Computed values

At the HSE level, F4 O2 Os1 Rb2 in C2/m, monoclinic shows a calculated HOMO-LUMO gap of 3.192 eV.

According to r2SCAN+rVV10+SOC, Nb substituting for Zr (site 3 of 3) in Zr3SSe3Te2 in P3m1 (1 in 12) has a mean density of states in a window of roughly ±0.4 eV centred on EF of 0.302 states/eV per atom.

At the HSE level, Cu-site Pd in chalcopyrite CuBS2 (substituted fraction x = 1/8) shows a calculated HOMO-LUMO gap of 1.202 eV, a net μ_spin per cell of 1 μB and a largest on-site spin moment of 0.546 μB.

According to r²SCAN, Hf1 Pt9 Sc2 in P4/mmm, tetragonal has a lattice parameter along the a axis of 3.995 Å and a lattice parameter c of 11.93 Å.

At the r²SCAN level, ditantalum silicide (Ta2Si) in I4/mcm, tetragonal shows a mean density of states in a window of roughly ±0.4 eV centred on EF of 0.537 states/eV per atom.

At the r²SCAN level, Co1 Fe2 Pd8 in C2/m, monoclinic shows a magnetization M of 1.02 μB/atom.

At the HSE level, Au2 Sn3(0001) surface in P6_3/mmc, hexagonal (6.6 Å thick film) shows a calculated band gap of 0.00 eV.

According to r²SCAN, a (110) thin film of Co1 Ir2 (~9 Å thick ({100} of the parent cubic lattice), outermost Co replaced by Ni) (remark: doubtful) has a work function Φ of 5.34 eV.

At the rigid-ion Morse (force field) level, Al4 O10 Si1 Zr1 in Amm2, orthorhombic shows a polycrystalline shear modulus in the Voigt-Reuss-Hill approximation of 67.01 GPa, a Young's modulus E in the Hill approximation of 181.7 GPa, a highest Gamma-point phonon wavenumber of the calculated cell of 1062 cm^-1, a Hill-averaged Poisson ratio of 0.356, an aggregate compressional wave velocity VP of 8.739 km/s and a S-wave velocity of the polycrystalline material of 4.132 km/s.

According to r²SCAN, Au1 V1(010) surface in P2_1/m, monoclinic (5.5 Å thick film) has a work function Φ of 4.22 eV.

At the HSE level, silver indium selenide (AgInSe2) in R-3m, rhombohedral shows a mean density of states in a window of roughly ±0.4 eV centred on EF of 0.148 states/eV per atom.

At the HSE12 level, the (100) surface of strontium selenite (SrSeO3) in P2_1/m, monoclinic (12.6 Å thick film) shows a calculated minimum vertical band gap of 5.686 eV.